We ran r2SCAN+rVV10 on tetragonal Zr2Ni(101) on a hexagonal molybdenum disulfide (0001) substrate and found that its shortest distance across is 2.26 Å and its interface dipole is -1.28 eV.

We ran r2SCAN+rVV10 on tetragonal Sr2ZnN2(001) on a cubic silicon(100) substrate, coincidence cell 2 and found that its shortest distance across is 1.70 Å and its interface dipole is -3.03 eV.

When I4/mmm MoSi2(110) on P63/mmc YSF(0001) is calculated with r2SCAN+rVV10, the shortest distance across is 1.83 Å and the interface dipole is -0.429 eV.

When orthorhombic ditungsten carbide (101) on a rhombohedral gallium germanium telluride (0001) substrate is calculated with r2SCAN+rVV10, the shortest distance across is 2.72 Å and the interface dipole is -0.181 eV.

When cubic ZrRu(110) on a hexagonal boron nitride (0001) substrate is calculated with r2SCAN+rVV10, the shortest distance across is 2.30 Å and the interface dipole is 1.28 eV.

We ran r2SCAN+rVV10 on monoclinic molybdenum dioxide (10-1) on a hexagonal calcium monophosphide (10-10) substrate and found that its shortest distance across is 2.18 Å and its interface dipole is 1.92 eV.

When tetragonal TiAlN2(001) [rock salt (100)] on a hexagonal YCuO2(11-22) substrate, coincidence cell 3 is calculated with r2SCAN+rVV10, the shortest distance across is 1.81 Å and the interface dipole is 1.17 eV.

We ran r2SCAN+rVV10 on orthorhombic dicobalt silicide (001) on an orthorhombic potassium trisulfide (100) substrate and found that its shortest distance across is 2.14 Å and its interface dipole is 0.00734 eV.

We ran r2SCAN+rVV10 on cubic thorium mononitride (100) on a cubic calcium oxide (100) substrate and found that its shortest distance across is 2.52 Å and its interface dipole is 1.60 eV.

We ran r2SCAN+rVV10 on cubic ytterbium(111) on a rhombohedral yttrium oxyfluoride (0001) substrate and found that its shortest distance across is 2.32 Å and its interface dipole is 0.817 eV.

When Fm-3m Al(111) on R-3m YOF(0001) is calculated with r2SCAN+rVV10, the shortest distance across is 1.92 Å and the interface dipole is 0.870 eV.

We ran r2SCAN+rVV10 on hexagonal tungsten mononitride (10-12) on an orthorhombic barium titanate (100) substrate and found that its shortest distance across is 1.93 Å and its interface dipole is -0.0211 eV.

When R-3m RbLuS2(10-14) on P3221 SiO2(10-10) is calculated with r2SCAN+rVV10, the shortest distance across is 2.01 Å and the interface dipole is -1.75 eV.

When Fm-3m Al(100) on Immm CsS(011) is calculated with r2SCAN+rVV10, the shortest distance across is 3.70 Å and the interface dipole is 1.38 eV.

We ran r2SCAN+rVV10 on tetragonal bismuth oxytelluride (112) on a cubic silicon(111) substrate, coincidence cell 2 and found that its shortest distance across is 1.64 Å.

When hexagonal Pt2Ge(10-10) on a rhombohedral Bi2Te2S(0001) substrate is calculated with r2SCAN+rVV10, the shortest distance across is 2.61 Å and the interface dipole is 0.599 eV.

We ran r2SCAN+rVV10 on cubic niobium(100) on a hafnium oxide (100) [Pca21] substrate and found that its shortest distance across is 2.05 Å and its interface dipole is -0.205 eV.

When hexagonal niobium nitride (10-10) on a tetragonal xenon difluoride (101) substrate is calculated with r2SCAN+rVV10, the shortest distance across is 2.33 Å and the interface dipole is -0.0404 eV.

When cubic tantalum(111) on a cubic strontium fluoride (111) substrate is calculated with r2SCAN+rVV10, the shortest distance across is 2.17 Å and the interface dipole is 1.91 eV.

We ran r2SCAN+rVV10 on trigonal zirconium ditelluride (0001) on a monoclinic AlGa3N4(010) [wurtzite (11-20)] substrate and found that its shortest distance across is 3.04 Å and its interface dipole is -0.205 eV.

We ran r2SCAN+rVV10 on P-3m1 PtSe2(0001) on Fdd2 Sr3P4(010) and found that its shortest distance across is 2.41 Å and its interface dipole is 1.76 eV.

When tetragonal tungsten disilicide (110) on an orthorhombic strontium bismuth tantalate (100) substrate is calculated with r2SCAN+rVV10, the shortest distance across is 1.73 Å and the interface dipole is 0.789 eV.

We ran r2SCAN+rVV10 on cubic platinum(100) on an orthorhombic Sr2Sn(001) substrate and found that its shortest distance across is 2.64 Å and its interface dipole is 3.11 eV.

We ran r2SCAN+rVV10 on orthorhombic Fe3Al2Si4(001) on a hexagonal gallium(II) sulfide (0001) substrate and found that its shortest distance across is 2.17 Å and its interface dipole is -0.269 eV.

When P63/mmc Ti2AlN(0001) on C2/m Ni3Sn4(100) is calculated with r2SCAN+rVV10, the shortest distance across is 2.32 Å.

We ran r2SCAN+rVV10 on hexagonal scandium diboride (11-20) on a tetragonal platinum(II) sulfide (101) substrate and found that its shortest distance across is 1.91 Å and its interface dipole is -1.34 eV.

We ran r2SCAN+rVV10 on cubic silver(111) on an orthorhombic CsCuO(110) substrate and found that its shortest distance across is 3.44 Å and its interface dipole is 2.67 eV.

When hexagonal yttrium diboride (10-11) on a cubic indium phosphide (110) substrate is calculated with r2SCAN+rVV10, the shortest distance across is 1.97 Å and the interface dipole is -1.20 eV.

When hexagonal niobium digermanide (0001) on a tetragonal Cu2ZnSiTe4(001) substrate is calculated with r2SCAN+rVV10, the shortest distance across is 2.30 Å and the interface dipole is -0.127 eV.

When Im-3m Mo(100) on R-3 BaSnF6(10-10) is calculated with r2SCAN+rVV10, the shortest distance across is 1.96 Å and the interface dipole is -0.852 eV.

We ran r2SCAN+rVV10 on Fm-3m Pt(100) on Cmc21 Ca3Ti2O7(100) and found that its shortest distance across is 2.12 Å and its interface dipole is 3.68 eV.

When rhombohedral antimony(0001) on a monoclinic hexaindium heptasulfide (100) substrate is calculated with r2SCAN+rVV10, the shortest distance across is 3.12 Å and the interface dipole is -0.332 eV.